Relaxed structures from a DFT study of these cases:
- cleavage on the (10-10) plane of InP (P63mc); wurtzite structure
- the (10-10) surface of InP (P63mc); wurtzite structure, cut between atomic planes 2.41 Å apart, with In and P outermost on both sides

They can include metastable forms, forms that only their symmetry keeps from distorting, and reference structures, such as a clean host or a free molecule. Many lattices were held, and may come from another functional. Learned potentials proposed many of the starting structures, and made any amorphous part.

The crystal (InP), relaxed in r2SCAN with the lattice free:
{"group": "P6_3mc", "cell": {"a": 4.168, "c": 6.845}, "sites": [["In", "2b", "1/3", "2/3", 0.0012], ["P", "2b", "1/3", "2/3", 0.3758]]}

A slab (10 In and 10 P atoms), relaxed in r2SCAN with the first 4 atoms held:
20
Lattice="4.1683 0 0 0 6.8446 0 0 0 28.1" pbc="T T F"
P 0 4.273 13.47
In 0 6.836 13.47
P 2.084 0.85 14.673
In 2.084 3.414 14.673
P 0.006 4.127 6.007
In 0.009 6.452 6.767
In 2.091 3.484 7.34
P 2.093 0.867 7.456
P 2.084 4.257 9.822
In 2.085 6.822 9.898
In 4.167 3.436 11.047
P 0 0.864 11.069
In 2.083 0.015 17.097
P 2.086 4.287 17.073
In 0.003 3.397 18.241
P 0 0.834 18.323
P 0.011 4.276 20.688
In 0.007 0.047 20.803
In 2.097 3.016 21.38
P 2.091 0.69 22.134

The crystal (InP), relaxed in PBEsol with the lattice free:
{"group": "P6_3mc", "cell": {"a": 4.149, "c": 6.811}, "sites": [["In", "2b", "1/3", "2/3", 0.0012], ["P", "2b", "1/3", "2/3", 0.3758]]}
